{"formula": "the gas-phase reaction AlCl2(NC4H8) → AlCl2 + NC4H8", "case": "NC4H8: pyrrolidino", "xc": "PBE0-D3(BJ)", "remark": "not checked against measurements", "bond-breaking enthalpy at 298 K [kJ/mol]": 361.3, "reaction entropy ΔS_r (298 K, 1 bar) [J/(mol K)]": 183}
{"formula": "gas-phase reaction TaH3 → TaH2 + H", "xc": "CCSD(T)//PBE0-D3(BJ)", "remark": "not checked against measurements; spin-orbit coupling is treated only roughly; the program warned about an electronic state", "bond-breaking enthalpy at 298 K [kJ/mol]": 314.3}